[strained cells' stresses (r²SCAN)] MgZnO2 [I41/amd], temperature: 300, bands: hse06, carriers: holes, doping: 19: longitudinal modulus used as AMSET input = 314 GPa
[strained cells' stresses (r²SCAN+rVV10)] SnHgLi2Te4 [No. 121]: longitudinal modulus used as AMSET input = 43 GPa
[strained cells' stresses (r²SCAN+rVV10)] MgBeGeSe4 [I-4], temperature: 300, carriers: holes, doping: 19: longitudinal modulus used as AMSET input = 71 GPa
[strained cells' stresses (r²SCAN+rVV10)] molybdenum sulfoselenide [No. 186], temperature: 300, bands: hse06, carriers: holes, doping: 19: longitudinal modulus used as AMSET input = 105 GPa
[strained cells' stresses (r²SCAN+rVV10)] Ba2HgCdTe4 [P21/m], temperature: 300, bands: hse06, carriers: electrons, doping: 19: longitudinal modulus used as AMSET input = 48 GPa
[strained cells' stresses (PBEsol)] TmAgTe2 [No. 164]: longitudinal modulus used as AMSET input = 90 GPa
[strained cells' stresses (r²SCAN)] sulvanite copper niobium selenide [No. 215]: longitudinal modulus used as AMSET input = 72 GPa
[strained cells' stresses (r²SCAN)] BeICl [No. 24], temperature: 300, bands: hse06, carriers: holes, doping: 19: longitudinal modulus used as AMSET input = 32 GPa
[strained cells' stresses (r²SCAN+rVV10)] PtPdSeBr2 [No. 8], temperature: 300, bands: hse06, carriers: electrons, doping: 19: longitudinal modulus used as AMSET input = 47 GPa
[strained cells' stresses (r²SCAN+rVV10)] silver monochloride [No. 194], temperature: 300, carriers: holes, doping: 19: longitudinal modulus used as AMSET input = 65 GPa
[strained cells' stresses (PBEsol)] thulium oxysulfide [No. 164]: longitudinal modulus used as AMSET input = 240 GPa
[strained cells' stresses (r²SCAN)] LiBiS2 [R-3m], temperature: 300, bands: hse06, carriers: holes, doping: 19: longitudinal modulus used as AMSET input = 82 GPa
[strained cells' stresses (r²SCAN+rVV10)] BiAuCs2 [No. 63], temperature: 600, carriers: electrons, doping: 19: longitudinal modulus used as AMSET input = 20 GPa
[strained cells' stresses (r²SCAN+rVV10)] PbGeTe2 [No. 160], temperature: 300, carriers: holes, doping: 19: longitudinal modulus used as AMSET input = 63 GPa